First-principles data

formula; system; method; remark; barrier to hop into a neighbouring Zr vacancy [eV]
Zr-site P in amorphous Zr41Si11N48; mean across local environments, one per site; RPBE on r²SCAN geometries; "not checked against measurements; a learned potential made the glass; some hops don't start from their lowest state; sites were chosen for an easy hop of the host's atom"; 0.99